First-principles data

## Pt3Al/a-HfO2 interface
r2SCAN with HSE06 band edges results
remark: a learned potential made the glass; doubtful
hole injection barrier: 3.108 eV

## crystalline Ni3Rh/a-ZrO2 interface, with 4.5 interfacial O atoms per nm²
r2SCAN with HSE06 band edges results
remark: a learned potential made the glass; doubtful
hole injection barrier: 2.515 eV